Computed values

We ran SevenNet-l3i5 (machine-learned potential) on As substituting for O (site 3 of 3) in La3SnO3 in P-1 (1 in 12) and found that its substitutional energy is 4.5 eV. When Si substituting for C (next to 1 Al) in Y5Al3C4 in P4/mbm (1 in 16) is calculated with r²SCAN-L (remark: doubtful: it includes the strain energy of another functional's geometry), the substitutional energy is 2.0 eV. When Mg substituting for Sc in ScOF in Fddd (1 in 8) is calculated with r²SCAN+D3(BJ), the substitutional energy is 5.4 eV. We ran MACE-MPA-0 (machine-learned potential) on an Ag-on-Sn substitution (6-fold site) in Sn3As2Se6 in P-3 (1 of 9 replaced) (remark: doubtful: it relaxed to a cell whose proportions differ from the given one's by over 8%) and found that its substitutional energy is 0.5 eV. When a Fe-on-Cr substitution in CrMo4Ta3 in P4/mmm (1 of 4 replaced) is calculated with DFT (PBEsol), the substitutional energy is 0.4 eV. We ran r²SCAN+rVV10 on a Si-on-Sn substitution (next to 3 Au and 1 Sb) in Sn2Au2Sb in Cmc2_1 (1 of 12 replaced) (remark: doubtful: it includes the strain energy of another functional's geometry) and found that its substitutional energy is 0.5 eV. We ran DFT-LDA on a Ti-on-Mn substitution in MnInCu2Se4 in I-42m (1 of 4 replaced) (remark: doubtful: it includes the strain energy of another functional's geometry) and found that its substitutional energy is -2.1 eV. When a Pd-on-Ni substitution in Cu3Au-type InNi3 (1 of 24 replaced) is calculated with DFT (PBEsol), the substitutional energy is -0.3 eV. When a Sb-on-Te substitution in VHfS2Te2 in P2/m (1 of 8 replaced) is calculated with PET-OMat-S (machine-learned potential) (remark: doubtful: it includes the strain energy of another functional's geometry), the substitutional energy is 1.1 eV. We ran r2SCAN meta-GGA on a Pt-on-Pd substitution (next to 4 Pd and 8 V) in Pd3V2 in I4/mmm (1 of 15 replaced) and found that its substitutional energy is -0.9 eV. We ran r2SCAN meta-GGA on a Ge-on-In substitution in In2BaSb in P4mm (1 of 16 replaced) and found that its substitutional energy is 0.9 eV. When a Bi-on-Hg substitution in HgSrO2 in R-3m (1 of 7 replaced) is calculated with MACE-MPA-0 (machine-learned potential), the substitutional energy is -0.1 eV.